Calculated properties

NbPd8 [I4/mmm] / TM / density of states within about 0.2 eV of the Fermi level: 0.804 states/eV per atom
CrRh2, film, in (010) orientation,, about 14 Å thick ({10-10} on the underlying hexagonal axes) / WC / density of states within about 0.2 eV of the Fermi level: 1.346 states/eV per atom
Y3As2Bi [P-3m1], (10-10) surface plane, 14.3 Å film / r2SCAN / density of states within about 0.2 eV of the Fermi level: 0.208 states/eV per atom
CaY2Ru [P4/mmm], (110) surface plane, 12.0 Å film / HSE06 (remark: doubtful) / density of states within about 0.2 eV of the Fermi level: 0.769 states/eV per atom
Zr4IrPt [P4/mcc], (101) surface plane, 8.4 Å film / SG4 / density of states within about 0.2 eV of the Fermi level: 1.138 states/eV per atom
Ca3Ga4Al2 [C2/m], (010) surface plane, 8.8 Å film / HSEsol / density of states within about 0.2 eV of the Fermi level: 0.454 states/eV per atom
MgHf2S4 [C2/m], (001) surface plane, 16.4 Å film / HSE12s / density of states within about 0.2 eV of the Fermi level: 0.188 states/eV per atom
NbTi2SiC4 [P3m1], (11-20) surface plane, 6.5 Å film / r²SCAN+SOC / density of states within about 0.2 eV of the Fermi level: 0.388 states/eV per atom
CaC12 [P6/mmm], 2D sheet, 1 layer / vdW-DF-C09 / density of states within about 0.2 eV of the Fermi level: 0.199 states/eV per atom
Ti5WMn4 [P4/mmm] / HSE06 / density of states within about 0.2 eV of the Fermi level: 0.865 states/eV per atom
Mn3Co5Ni2 [P4/mmm] / r2SCAN (remark: not the ground state) / density of states within about 0.2 eV of the Fermi level: 0.730 states/eV per atom / spin polarisation near the Fermi level: -31.25 % / largest spin moment on one atom: 3.451 μB
In2GeSTe2 [I4mm], (110) surface plane, 11.8 Å film / HISS (remark: doubtful) / density of states within about 0.2 eV of the Fermi level: 0.208 states/eV per atom
PdAu2Zn6 [C2/m] / r²SCAN+SOC / density of states within about 0.2 eV of the Fermi level: 0.194 states/eV per atom
RuWO5 [Pmma], (100) surface plane, 9.6 Å film / r2SCAN / density of states within about 0.2 eV of the Fermi level: 0.331 states/eV per atom
ScRh4Ga3 [R-3m] / r²SCAN+SOC / density of states within about 0.2 eV of the Fermi level: 0.282 states/eV per atom
CoTi2Si2 [P4/mbm] / LDA / density of states within about 0.2 eV of the Fermi level: 0.518 states/eV per atom
BaIrSnGe [P4/nmm] / r2SCAN / density of states within about 0.2 eV of the Fermi level: 0.365 states/eV per atom
HfTi2V2N5 [I4/mmm], (001) surface, 10.6 Å film / optPBE-vdW / density of states within about 0.2 eV of the Fermi level: 0.654 states/eV per atom
Mg4YPt5 [P4/mmm], (101) surface, 9.8 Å film / HSE06 / density of states within about 0.2 eV of the Fermi level: 0.259 states/eV per atom
YbAgBi [P63mc] / r2SCAN (remark: doubtful: the average over energy may be far from the value at the Fermi level itself, and can even change the other way) / density of states within about 0.2 eV of the Fermi level: 0.903 states/eV per atom
ZrMo2B4 [Immm] / mBEEF / density of states within about 0.2 eV of the Fermi level: 0.347 states/eV per atom
SrPtAuAl5 [Imm2] / MS0 / density of states within about 0.2 eV of the Fermi level: 0.245 states/eV per atom
Y3RuGa3Ge2 [P-62m], (10-10) surface plane, 11.9 Å film / MS-PBEl / density of states within about 0.2 eV of the Fermi level: 0.466 states/eV per atom
Ta5W4Zn [P4/mmm] / HSE06 / density of states within about 0.2 eV of the Fermi level: 0.540 states/eV per atom